hybrid DFT (HSE06) gives Mg-site Pb (PbMg) in Mg₄IrCu in I422, No. 97 (1 in every 32 substituted) (remark: doubtful: it includes the strain energy of another functional's geometry) a substitution energy of 0.6 eV.